DFT results

Co2Pt2NiAl (C2/m) | PBEsol | magnetic moment 0.61 μB per atom
coesite (SiO2), -2% biaxial strain in the (100) plane | HSE06 | onset of strong absorption (10 per μm) 9.470 eV | reflectance at 589 nm 4.738 % | refractive index at 589 nm 1.556 | extinction coefficient at 589 nm 0.000 | refractive index at 193 nm 1.655 | extinction coefficient at 193 nm 0.000; vs experimental value: unstrained SiO2 (coesite, monoclinic, C2/c): refractive index = 1.599 (at 589 nm)